CoMn2V3P6O24 (space group P1, triclinic) was studied in r²SCAN+U, where its net magnetic moment equals 0.0 μB per atom. Nb5WMn4 (space group P4/mmm) was studied in r2SCAN, where its permittivity at 633 nm (ε1) equals 4.6 and its permittivity at 633 nm (ε2) equals 40. TiGdGe (space group I4/mmm, tetragonal) was studied in r2SCAN, where its elastic constant (C11) equals 140 GPa, its elastic constant (C12) equals 64.9 GPa, its elastic constant (C13) equals 55.1 GPa, its elastic constant (C33) equals 165 GPa, its elastic constant (C44) equals 56.7 GPa and its elastic constant (C66) equals 93.7 GPa. Within r²SCAN+U+rVV10, WRb2Cl4F2 (space group C2/m, monoclinic) is found to have a mean Bader basin volume (Rb) of 26.2 Å³, a mean Bader basin volume (W) of 12.3 Å³, a mean Bader basin volume (Cl) of 29.3 Å³ and a mean Bader basin volume (F) of 16.3 Å³. UKS2 (space group R-3m, rhombohedral) was studied in r²SCAN+rVV10, where its spin polarisation of current equals 100 %. Within r2SCAN, Zn2Cu2Ni5 (space group C2/m, monoclinic) is found to have a nearest neighbours (Ni–Cu) of 2.45 Å, a nearest neighbours (Ni–Ni) of 2.47 Å and a nearest neighbours (Ni–Zn) of 2.48 Å. Within r²SCAN+U, FrUP2O8 (space group P-3m1, trigonal) is found to have a mean electron effective mass of 4.00 electron masses. CoMnSc2O6 (space group P21/c) was studied in r²SCAN+U, where its electrons per atom (filled shells, O 2p) equals 5.0 and its band centre from the valence band top (filled shells, O 2p) equals -3.29 eV. Within r2SCAN, InAg2Sc2 (space group P4/mbm, tetragonal) is found to have an absorption of a small sphere in water (400 to 700 nm) of 20 μm²/μm³ and an absorption of a small sphere in water (700 to 1350 nm) of 6.1 μm²/μm³. In4Rh4Ca3 (space group I-43m, cubic) was studied in r2SCAN, where its states at the Fermi level per eV per atom of its element (Ca 3d) equals 0.22, its states at the Fermi level per eV per atom of its element (Rh 4d) equals 0.52, its states at the Fermi level per eV per atom of its element (In 5s) equals 0.044 and its states at the Fermi level per eV per atom of its element (In 5p) equals 0.41. SrY2Si3O10 (space group P21/m) was studied in r²SCAN shifted to the HSE06 gap, where its refractive index at long wavelengths equals 1.70, its electronic permittivity equals 2.88, its refractive index at 589 nm equals 1.71, its birefringence at long wavelengths equals 0.024, its birefringence at 589 nm equals 0.025 and its Abbe number equals 65. Within r²SCAN+U+rVV10, CsKNi2Cl8 (space group R-3) is found to have a volume of 29 Å³ per atom. Within r2SCAN, Hf3As2 (space group Pnma) is found to have a shear modulus of 73.1 GPa, a Young's modulus of 187 GPa, a Poisson ratio of 0.28, a density of 11.8 g/cm³, a hydrostatic bulk modulus of 143 GPa and a universal anisotropy index of 0.43. MnAmS3 (space group Pnma) was studied in r2SCAN, where its electrons per atom (filled shells, Mn 3d) equals 5.2, its band centre from the Fermi level (filled shells, Mn 3d) equals -3.68 eV, its electrons per atom (filled shells, Am 6d) equals 1.9, its electrons per atom (filled shells, Am 5f) equals 6.5, its band centre from the Fermi level (filled shells, Am 5f) equals -0.60 eV and its electrons per atom (filled shells, S 3p) equals 4.6. Pt2RuTa (space group P4/mmm, tetragonal) was studied in r2SCAN, where its states at Fermi level with spin-orbit coupling equals 0.64 per eV per atom and its cohesive energy with spin-orbit coupling equals 6.62 eV/atom. Ni8MnLa3 (space group R3m, rhombohedral) was studied in r2SCAN, where its nearest neighbours (Ni–Ni) equals 2.45 Å, its nearest neighbours (Mn–Ni) equals 2.81 Å and its nearest neighbours (La–Ni) equals 2.82 Å. Within r2SCAN, Sn4CoMg (space group I4/mcm, tetragonal) is found to have a resistivity times mean free path along worst axis of 26.1 ×10⁻¹⁶ Ω m² and a spin polarisation of current of 63 %. Within r2SCAN, In4MgLa5 (space group P4/mmm, tetragonal) is found to have a mean Bader charge (La) of 1.12 e, a mean Bader charge (Mg) of -0.54 e and a mean Bader charge (In) of -1.26 e. Within r2SCAN, Sc5In (space group Cmmm) is found to have a states at the Fermi level per eV per atom of its element (Sc 3d) of 0.59, a states at the Fermi level per eV per atom of its element (In 5s) of 0.006 and a states at the Fermi level per eV per atom of its element (In 5p) of 0.14. Within r2SCAN, HfNi4Ir (space group F-43m) is found to have a shear modulus of 118 GPa, a Young's modulus of 303 GPa, a Poisson ratio of 0.29, a density of 13.5 g/cm³, a hydrostatic bulk modulus of 235 GPa and a universal anisotropy index of 0.01. Within r²SCAN+rVV10, TmPr2Na3Se6 (space group C2/m, monoclinic) is found to have an electron density of states mass of 1.3 m_e, an effective density of conduction states at 300 K of 3.7e+19 per cm³, a distance to the next conduction band of 0.32 eV, a hole mass of 1.1 m_e, a hole density of states mass of 2.4 m_e and an effective density of valence states at 300 K of 9.2e+19 per cm³. Sn2Ag4Sr3 (space group C2/m, monoclinic) was studied in r2SCAN, where its interband ε2 (0.5 eV) equals 45, its interband ε2 (0.75 eV) equals 33, its interband ε2 (1 eV) equals 22, its interband ε2 (1.25 eV) equals 19, its interband ε2 (1.5 eV) equals 17 and its interband ε2 (2 eV) equals 18. Within r²SCAN+rVV10, C14H9Cu2N5S2 (space group P-1) is found to have a hole mass (at 4° from [101]) of 1.8 m_e and a hole mass (along [10−1]) of 2.1 m_e. Within r2SCAN, IrMg2Si2 (space group P4/mbm, tetragonal) is found to have an electrons per atom (filled shells, Ir 5d) of 8.3, a band centre from the Fermi level (filled shells, Ir 5d) of -2.96 eV, an electrons per atom (filled shells, Si 3p) of 3.5 and a band centre from the Fermi level (filled shells, Si 3p) of -3.62 eV.